Simulation summary

Crystal; Symmetry; Method; Lowest optical-branch frequency at the BZ center (negative for an imaginary mode) [cm^-1]
ordered Ge1.75Si0.25C; P3m1, #156; PET-MAD-S 1.6 (machine-learned potential); 50.88
Al3CoTi2; P63/mmc, #194; PET-OMat-S (machine-learned potential); 81.99